{"compound": "α-cristobalite SiO2(101) with 4.9 F atoms per nm²", "system": "ligand transfer F* + BF2Cl → Cl* + BF3, which hands Cl to a top Si atom (originally bonded to 3 O and 1 F), 1.63 nm² cell", "method": "r2SCAN+rVV10", "difference in zero-point energy between the transition state and the adsorbed state (TS minus adsorbed) [eV]": -0.01, "zero-point vibrational energy correction to the TS energy, with separated reactants as the zero of energy [eV]": 0.01, "ZPVE correction to the adsorption energy before reaction [eV]": 0.02, "reaction ZPE change, ΔZPE_rxn (separated products minus separated reactants) [eV]": 0.00}
{"compound": "β-Si3N4(0001) with 6.0 NH2 and 6.0 NH per nm²", "system": "reaction N-Zr(NEtMe)3* + NH3 + NH3 → N-Zr(NH2)(NEtMe)2* + HNEtMe + NH3 (co-reactant's ligand exchange; following N-H* + Zr(NEtMe)4 → N-Zr(NEtMe)3* + HNEtMe; the grafted Zr is bonded to one NH and one NH2 of the surface), 1.50 nm² cell", "method": "r2SCAN+rVV10", "vibrational zero-point contribution to the energy barrier from the adsorbed state [eV]": -0.20, "ZPE(TS) − ZPE(separated reactants) [eV]": -0.02, "ΔZPVE from isolated reactants to isolated products [eV]": 0.07}
{"compound": "(100) silicon with a 2×1 dimer reconstruction and every dimer atom singly I-terminated", "system": "etch step (*Si)2(*SiI)SiI + HF(g) → (*Si)2(*SiI)SiF + HI(g) (HF replacing I), 1.18 nm² cell", "method": "r2SCAN+rVV10", "remark": "includes the strain of a crowded layer", "zero-point energy term ΔZPE in the reaction barrier from the adsorbed state [eV]": -0.11, "change in zero-point energy from the separated reactants to the transition state [eV]": -0.08, "change in zero-point energy upon adsorption, before reaction [eV]": 0.03, "zero-point correction ΔE_ZPE to the energy of reaction from isolated reactants to isolated products [eV]": -0.05}
{"compound": "adsorbate-free α-Al2O3(1-102)", "system": "etch step *Al + *OH + HF(g) → *Al-F + H2O(g) (HF turning OH into H2O; once the site has reacted with 1 HF), 1.22 nm² cell", "method": "r2SCAN+rVV10", "zero-point energy term ΔZPE in the reaction barrier from the adsorbed state [eV]": -0.04, "change in zero-point energy from the separated reactants to the transition state [eV]": 0.02, "change in zero-point energy upon adsorption, before reaction [eV]": 0.06, "zero-point correction ΔE_ZPE to the energy of reaction from isolated reactants to isolated products [eV]": -0.05}